{"compound": "junction of two fcc Ir(111) electrodes with 6.9 S atoms per nm² between them", "system": "bottom layer first, close-packed rows kept parallel, leads in twinned orientation", "method": "r2SCAN meta-GGA", "remark": "an idealized interface", "mean Bader charge of the interlayer's S atoms [e]": -0.28, "d_min(S-Ir) [Å]": 2.28}